First-principles data

Formula; Symmetry; System; Theory; Remark; Result
La3Nb2Ge2 (lanthanum niobium germanide); P2/m, No. 10; -; r2SCAN meta-GGA; -; volume 26.2 Å³ per atom
LuV2O6 (lutetium vanadium oxide); P-1, No. 2; -; r2SCAN+U; -; energy of formation -2.87 eV per atom
Bi2PdHfO6 (bismuth palladium hafnium oxide); P2_1/c, No. 14; -; r2SCAN meta-GGA; -; volume 14.1 Å³ per atom
Ni3NbO6 (nickel niobium oxide); R-3, No. 148; -; r2SCAN+U; -; energy of formation -1.77 eV per atom
ErH2(BH4); I4/mmm; -; r2SCAN+rVV10; -; energy of formation -0.26 eV per atom
Na4SrLa3Ta2V6O24; R32; u: 2.9, j: 0.36, bands: r2scan, kelvin: 600; r2SCAN+DMFT on the frontier bands at 600 K with U = 2.9 eV and J = 0.36 eV, paramagnetic; -; "paramagnet's gap by DMFT on the frontier bands 0.0 eV; paramagnet's lasting local moment along one axis by DMFT on the frontier bands 0.8 μB"
VPS3; Pnnm; -; HSE06 hybrid DFT; -; calculated least direct gap 2.41 eV
HfTa2W4 intermetallic; R-3m, No. 166; -; r2SCAN meta-GGA; -; "density 16.95 g/cm³; energy above competing phases 73 meV/atom; cohesive energy 7.79 eV/atom"
V9Cr3Ni4 intermetallic; P4/mmm, No. 123; -; r2SCAN meta-GGA; -; volume 12.7 Å³ per atom
MnV11N6 (manganese vanadium nitride); Cm, No. 8; (10-1) surface plane; r2SCAN meta-GGA; -; surface energy 2.30 J/m²
Co6Pd2B (cobalt palladium boride); P4/mmm, No. 123; -; r2SCAN meta-GGA; -; "shear modulus 58 GPa; Young's modulus 158 GPa"
Cd13Br24; P-3; -; r2SCAN+rVV10; -; volume 27.4 Å³ per atom
HfHO; P-4m2, No. 115; -; r2SCAN+rVV10; -; energy of formation -2.15 eV per atom
triclinic Mn4Al11; -; double counting: fixed, bands: r2scan, kelvin: 600; r2SCAN+DMFT at 600 K with a fixed double counting, paramagnetic; -; "paramagnet's gap by DMFT 0.0 eV; paramagnet's largest lasting local moment along one axis by DMFT 1.14 μB; largest instantaneous local moment along one axis by DMFT 2.18 μB"
Sr12Pb4Po3Te13; R3m; -; HSE06 with spin-orbit coupling; -; "excess of the least direct gap over the band gap by HSE06 with spin-orbit coupling 0.04 eV; narrowing of HSE06's band gap by spin-orbit coupling 1.28 eV"
Ag2Zn3O4 (silver zinc oxide); P3m1, No. 156; -; r2SCAN meta-GGA; the magnetic order is undecided; "largest atomic moment 0.32 μB; magnetisation 0.05 T; size of the spin polarisation at Fermi level 63 %; lead of parallel spins over the best other order 0.0 meV per magnetic atom"
Cs3MoF8; I-42m; -; r2SCAN+U+rVV10; -; "density 4.82 g/cm³; energy above competing phases -22 meV/atom"
CoBe4Ga intermetallic; F-43m, No. 216; -; r2SCAN meta-GGA; -; volume 8.8 Å³ per atom
CrTa17N9; Cm; -; r2SCAN meta-GGA; -; volume 13.2 Å³ per atom
K2NiF4-type Sr2HfO4; -; -; PBE0; -; volume 15.2 Å³ per atom
Ru3Ge (ruthenium germanide); P6_3/mmc, No. 194; -; r2SCAN meta-GGA; -; energy of formation 0.13 eV per atom
Zr3TaMn3 intermetallic; P6mm, No. 183; -; r2SCAN meta-GGA; -; "largest atomic moment 3.38 μB; magnetisation 0.22 T; size of the spin polarisation at Fermi level 4 %; lead of parallel spins over the best other order -171 meV per magnetic atom"
InGe3N5; Cc, No. 9; -; r2SCAN meta-GGA; -; energy of formation 0.04 eV per atom
CaMnO3 (calcium manganese oxide); Cmcm, No. 63; (130) surface plane; r2SCAN meta-GGA; -; surface energy 1.01 J/m²